r2SCAN run on AuBaNiP [P4/nmm] finished: reflectivity for light of wavelength 450 nm = 40 %, reflectivity for light of wavelength 550 nm = 44 %, reflectivity for light of wavelength 633 nm = 46 %, reflectivity for light of wavelength 650 nm = 47 %
r2SCAN+rVV10 run on PuSe2I2 [P-1] finished: electron mass 2° off the [1−10] direction = 14 m0, electron mass 2° off the [110] direction = 31 m0
r2SCAN shifted to the HSE06 gap + SOC run on Cl6CsKPb2 [R3] finished: long-wavelength index of refraction = 1.92, high-frequency dielectric constant = 3.68, refractive index at a wavelength of 589 nm = 2.03, long-wavelength refractive-index anisotropy = 0.026, optical anisotropy Δn (589 nm) = 0.031, threshold energy for direct absorption of 1 per micrometer = 2.46 eV
r2SCAN run on Sr2Pd3In2 [C2/m] finished: shear modulus μ = 17.3 GPa, Young's modulus = 47.4 GPa, Poisson's ratio = 0.37, calculated density = 7.20 g/cc, bulk modulus of elasticity = 60.4 GPa, A_U = 0.68